{"formula": "TaVN2", "sg": "P3m1", "xc": "DFT (LDA)", "electronic density of states near the Fermi level (within about 0.4 eV) [states/eV per atom]": 0.572}
{"formula": "Ag₁₁CuSn₄", "sg": "Fmm2", "case": "biaxial ε∥ = +1.5%, (010) plane", "xc": "DFT (r2SCAN)", "electronic density of states near the Fermi level (within about 0.4 eV) [states/eV per atom]": 0.248, "E(ε) − E(0) [meV atom⁻¹]": 3.154, "average in-plane stress (tensile positive) [GPa]": 1.842}
{"formula": "Ti8N5", "sg": "P-4m2", "case": "+0.75% biaxial strain in the (100) plane", "xc": "DFT (r2SCAN)", "electronic density of states near the Fermi level (within about 0.4 eV) [states/eV per atom]": 0.547, "E(ε) − E(0) [meV atom⁻¹]": 1.112, "average in-plane stress (tensile positive) [GPa]": 2.353}
{"formula": "NbCu₅", "sg": "R3̄c", "xc": "DFT-PBE", "electronic density of states near the Fermi level (within about 0.4 eV) [states/eV per atom]": 0.587}
{"formula": "Zr₁₀Al₆O", "sg": "P3̄1m", "case": "-3.6% (112̄0) biaxial strain, out-of-plane dimension fixed", "xc": "DFT (r2SCAN)", "electronic density of states near the Fermi level (within about 0.4 eV) [states/eV per atom]": 0.730}
{"formula": "RuCo3Si8", "sg": "R-3m", "case": "-1.2% biaxial strain in the (0001) plane", "xc": "DFT-PBEsol", "electronic density of states near the Fermi level (within about 0.4 eV) [states/eV per atom]": 0.337, "E(ε) − E(0) [meV atom⁻¹]": 3.948, "average in-plane stress (tensile positive) [GPa]": -4.073}
{"formula": "FePO₄", "sg": "Cmcm", "case": "biaxial ε∥ = +2%, (001) plane", "xc": "revTPSS", "remark": "doubtful: the average over energy may be far from the value at the Fermi level itself, and can even change the other way", "electronic density of states near the Fermi level (within about 0.4 eV) [states/eV per atom]": 0.120, "DOS spin polarization near EF [%]": -10.30}
{"formula": "RbAu4In6", "sg": "P-6m2", "xc": "vdW-DF", "electronic density of states near the Fermi level (within about 0.4 eV) [states/eV per atom]": 0.340}